{"formula": "cubic zinc sulfide", "xc": "r2SCAN", "energy to dissolve one formula unit of the magnesium compound in the host [meV per formula unit]": 164, "energy to dissolve one formula unit of the host in the rock-salt magnesium compound [meV per formula unit]": 715, "energy of the random half-and-half alloy on the host's lattice, above the two compounds [meV per formula unit]": 57}